Simulation summary

We ran PBEsol on O-site C in Zn₂SiO₄ phase II (site fraction 1/16) and found that its ΔE_sub is 7.53 eV.

We ran AM05 on Ga substituting for Ge (next to 2 Ge and 6 Sc) in ScGe2 (Cmcm) (1 in 36) (remark: doubtful: it includes the strain energy of another functional's geometry) and found that its ΔE_sub is 0.43 eV.